At the B3LYP-D4/C-PCM level, Si–Si bond rupture in aqueous medium with HF2⁻ as the etching species (silicon represented by the cluster Si(OH)3–SiF3) (associative attack at 1 molar etchant, with 3 more water molecules included explicitly) (remark: this method missed its lab check) shows a Gibbs energy rise at 25 °C (between the two points that set ωB97M-V's barrier) of 30.5 kJ/mol.
At the RPBE ΔSCF on r2SCAN+rVV10 geometries level, a surface Mo atom (bonded to 10 Mo, and to 2 C of the adsorbate; 0.1 Å above the adsorbate-free surface's top heavy atom) beside intact adsorbed RuCp2 on bare Mo(110) slab (θ = 0.89 nm⁻²) (remark: its lab check passed, but had no case like this; partly dissociated, with a bond stretched by over 18%) shows a core-level Mo 3d5/2 binding energy (from the Fermi level, calibrated to one measured line) of 227.80 eV and a core-level Mo 3d5/2 binding-energy shift (relative to the substrate's own line) of -0.09 eV.
At the rev-vdW-DF2 level, the CH3CH2CH3* → CH3CHCH3* + H* step on a η2-CuAl(001) slab with Al/Cu termination, Miller indices referred to axes b < c < a (remark: not checked against measurements) shows a reaction energy (each species adsorbed separately) of -0.03 eV.
At the r²SCAN level, an O atom (bonded to 3 Ga at 1.84 to 2.00 Å) (the higher in coupling of 2 such) in amorphous Ga2O3 (defect-free, quenched sample 8) (remark: such values missed their lab check; a learned potential made the glass; the sign means little, as η is near 1) shows a quadrupole coupling C_Q of ¹⁷O of 5.78 MHz and a field-gradient asymmetry η of 0.95.
At the ωB97X-D3(BJ) level, the transition state of the gas-phase protolysis Sc(Me-amd)Cp2 + N2H4 → Sc(NH2NH)Cp2 + HMe-amd (singlet path; HMe-amd: N,N'-dimethylacetamidine, Me-amd: N,N'-dimethylacetamidinate) shows a Sc-N distance (breaking bond) of 2.22 Å, a Sc-N Mayer bond order (breaking bond) of 0.55, a H-N distance (breaking bond) of 1.29 Å, a H-N Mayer bond order (breaking bond) of 0.60, a Sc-N distance (forming bond) of 2.19 Å and a Sc-N Mayer bond order (forming bond) of 0.74.
At the r2SCAN on HSE06 geometries level, Nb on the Mg site in rock salt magnesia (charge +1, spin 1, about D4h symmetry, nucleus: O with 6 Mg at 2.08 to 2.11 Å, 4.7 Å from the atom with the most spin, mean of 8 alike) shows a quadrupole coupling eQVzz/h of ¹⁷O of -0.05 MHz and a net spin on the atom (in its Voronoi cell) of 0.001 electrons.
At the HSE06 on r2SCAN geometries level, an O atom (bonded to 1 In and 3 Zn; 3.56 Å from the defect) at an O vacancy (charge +2; the missing O was bonded to 1 In and 4 Zn; nearest metals Zn at 2.0 Å, Zn at 2.1 Å, Zn at 2.3 Å, In at 2.4 Å and Zn at 3.0 Å) in a-InZnO (In:Zn = 1:3) (remark: such values missed their lab check; a learned potential made the glass; includes a lasting rearrangement of the glass) shows a quadrupole coupling C_Q of ¹⁷O of 3.04 MHz.
According to rev-vdW-DF2, the band of the antisymmetric C-H stretch of CH3 bonded to Si (4 modes per cell) at the reacting site after the step O-H* + SiMe3(OMe) → O-SiMe2(OMe)* + CH4 on amorphous SiO2 with 4.1 OH per nm² (1.5 nm² cell) (remark: such values missed their lab check in r2SCAN+rVV10; one small patch, and a learned potential made the glass; the product may have lower forms) has a harmonic wavenumber (intensity-weighted mean) of 3025 cm-1.
According to r2SCAN on r2SCAN+rVV10 geometries, the reaction Si-O + HBr → Si-Br + H-O of one molecule with one Si-O bond in fluorine-doped silicate glass (SiOF) with 7 at% F (Si36F8O68 supercell) (single site selected for low E_TS, d(Si–O) = 1.62 Å, θ(Si–O–Si) = 133°, attacked Si bonded to 1 F + 3 O, leaving O to 2 Si) (remark: the same calculation in r2SCAN+rVV10 missed its lab check on reaction energies; the glass is a bond-switching model) has a reaction energy (from the free gas and the empty glass, negative if favourable) of 0.47 eV.
At the HSE level, interstitial Ga near the interface of amorphous SiO2 on amorphous InGaZnO4 (model 2) (2.3 Å into the amorphous SiO2 from interface 2, bonded to 4 O at charge +3, bonded to 1 O at charge +1, Fermi level at the VBM of amorphous InGaZnO4, against α-Ga) (remark: one site in one model; its depth differs with its charge; a hybrid's energy for a metal is a doubtful reference; not checked against measurements) shows a formation energy (charge +2) of -3.96 eV.
At the r2SCAN on HSE06 geometries level, Ir on Si's site in beta-Si3N4 [P63/m] (charge -2, spin 1/2, about C1 symmetry, nucleus: Si with 4 N at 1.66 to 1.78 Å, 2.78 Å from the atom with the most spin) (remark: the ground state is unsure) shows a net spin on the atom (in its Voronoi cell) of 0.033 electrons.
According to harmonic transition-state theory on optB88-vdW//rev-vdW-DF2, the dissociation of adsorbed CH3NCHC(CH2)O into adsorbed CH3NCH and CH2CO on Ni/Si-terminated NiSi(010) (lattice parameters b < a < c) (remark: the same calculation in rev-vdW-DF2 missed its lab check on barriers) has a log10 of the forward rate constant in s⁻¹ (200 °C) of 0.5, a log10 of the forward rate constant in s⁻¹ (300 °C) of 2.7, a log10 of the forward rate constant in s⁻¹ (400 °C) of 4.3 and a log10 of the backward rate constant in s⁻¹ (300 °C, per site at unit coverages) of 1.6.
According to r²SCAN, an O atom (bonded to 1 Ga and 2 Zn; 3.74 Å from the defect) at interstitial H (charge -1; as a hydroxyl; nearest metals Ga at 2.4 Å, Zn at 2.4 Å, Zn at 2.8 Å, Zn at 3.0 Å and Zn at 3.1 Å) in a-GaZnO (Ga:Zn = 1:5) (remark: not checked against measurements; a learned potential made the glass; metals trap two of the electrons, and in HSE06 such forms are almost never as stable as charge +1; includes a lasting rearrangement of the glass; without the cell's charged background, about 0.2 eV higher per unit of positive charge; with the core hole its sign may differ) has an initial-state O 1s binding-energy shift (relative to its element's mean in the defect-free film) of -0.20 eV and an initial-state O 1s binding-energy shift (relative to the same atom without the defect) of -0.02 eV.
At the PBE0-D3(BJ) on r2SCAN+rVV10 geometries level, the reaction Si-O + HF → Si-F + H-O of one molecule with one Si-O bond in glassy La2Si2O7 (one typical scissile bond of 1.61 Å, first coordination shell of the attacked Si: 4 O, of the leaving O: 1 Si, 3 La at 94°, 96° and 145° from the bond) (remark: not checked against measurements; a learned potential made the glass; other bonds change too; the search is unsure in glasses with a metal) shows an energy of the molecule beside the bond before it reacts (relative to the free gas and the empty glass) of -0.49 eV.
At the HSE06 at r2SCAN's lattice level, As on Ge's site next to N on O's site in rutile GeO2 [P42/mnm] (charge 0, Cs symmetry, local vibrational mode: the only one) (remark: its lab check passed, but had no case like this) shows a harmonic wavenumber of 980 cm-1.
According to r2SCAN on HSE06 geometries, an Ag–Na defect pair (Ag_Zn–Na_Zn) in wurtzite zinc(II) oxide (charge -1, spin 1/2, about Cs symmetry, nucleus: O with 3 Zn at 1.93 to 1.97 Å and 1 Ag at 2.12 Å, 2.12 Å from the atom with the most spin) (remark: sensitive to the k-mesh; in a test radical the isotropic part was over 25% off the all-electron value) has an isotropic ¹⁷O hyperfine coupling a of -15.4 MHz and an axial ¹⁷O hyperfine coupling b (A∥ = a + 2b) of -14.7 MHz.